HSE06 ΔSCF on r2SCAN+rVV10 geometries run on clean (-111) face of HfO2 in the monoclinic phase, surface O atom (bonded to 2 Hf, and to Al of the adsorbate; level with the adsorbate-free surface's top heavy atom) beside intact adsorbed AlMe3, surface concentration Γ = 0.76 nm⁻² (remark: its lab check passed, but had no case like this) finished: O 1s core-level binding energy (CLBE, from the surface's pre-adsorption vacuum level, aligned to one measured peak) = 535.08 eV, EB(O 1s) − EB(substrate O 1s) = -0.40 eV
HSE06 ΔSCF on r2SCAN+rVV10 geometries run on hydroxylated α-cristobalite SiO2(101) (single silanols, 4.9 OH/nm²), O atom (in C12H21O5Ti; bonded to C and Ti; accepting an H bond from O; one of 2 alike) of the adsorbed product of the step O-Ti(C5Me5)(OMe)2* + O3 → O-Ti(OMe)2(C5Me5O3)* (earlier: Ti(C5Me5)(OMe)3 binds at O-H and loses OMe as MeOH), surface concentration Γ = 0.61 nm⁻² (remark: its lab check passed, but had no case like this; the product may have lower forms) finished: O 1s core-level binding energy (CLBE, from the surface's pre-adsorption vacuum level, aligned to one measured peak) = 537.11 eV, EB(O 1s) − EB(substrate O 1s) = -0.84 eV